DFT results

r2SCAN run on intermetallic NiZn2Ga (space group P63/mmc) finished: states at the Fermi level per eV per atom of its element (Ni 3d) = 0.25, states at the Fermi level per eV per atom of its element (Zn 3d) = 0.009, states at the Fermi level per eV per atom of its element (Ga 4s) = 0.042, states at the Fermi level per eV per atom of its element (Ga 4p) = 0.39
r2SCAN run on full-Heusler CaLi2Sn finished: states at the Fermi level per eV per atom of its element (Ca 3d) = 0.062, states at the Fermi level per eV per atom of its element (Sn 5s) = 0.00, states at the Fermi level per eV per atom of its element (Sn 5p) = 0.003